First-principles data

At the transition-state theory on HSE06-D3(BJ)//r2SCAN+rVV10 level, the reaction [C4H9O3P]H* + RuO4 → [C4H9O3P]ORuO2(OH)* at a full inhibitor layer of butylphosphonic acid (bound by BuPO3H2 + OH* → PC4H10O3* + H2O; 3.4 per nm²) on amorphous SiO2 with 4.1 OH per nm² (1.45 nm² cell, gas at 10 Pa) (remark: not checked against measurements; its electronic state is in doubt; one patch of a glass that a learned potential made; the slab has a lower form; with estimated vibrations) shows a log10 of the net turnover frequency in s⁻¹ at 150 °C, neglecting competing reactions of -5.6, a log10 of the net turnover frequency in s⁻¹ at 250 °C, neglecting competing reactions of -4.4 and a log10 of the net turnover frequency in s⁻¹ at 350 °C, neglecting competing reactions of -3.5.